At the r2SCAN level, an O atom (bonded to 3 In and 1 Ga; 2.94 Å from the defect) at interstitial H (charge -1; as H on metal; nearest metals Ga at 1.5 Å, In at 3.0 Å, In at 3.0 Å, Ga at 3.1 Å and Ga at 3.2 Å) in indium gallium oxide (amorphous, 1 In per 2 Ga) (remark: such values missed their lab check; a learned potential made the glass; usually not the lowest form at this charge) shows a ¹⁷O quadrupole coupling constant (C_Q) of 3.42 MHz and a quadrupole asymmetry parameter η of 0.75.
According to HSE06 on r2SCAN geometries, an O atom (bonded to 3 Ga; 2.93 Å from the defect) at an O vacancy holding two H (charge +2; as one H on metal and a hydroxyl; the missing O was bonded to 2 Ga and 1 Zn; nearest metals Ga at 1.8 Å, Zn at 1.9 Å, Ga at 2.4 Å, In at 2.8 Å and Zn at 3.6 Å) in amorphous InGaZnO4 (cooled at 270 K/ps) (remark: such values missed their lab check; a learned potential made the glass; includes a lasting rearrangement of the glass) has a ¹⁷O quadrupole coupling constant (C_Q) of 6.70 MHz.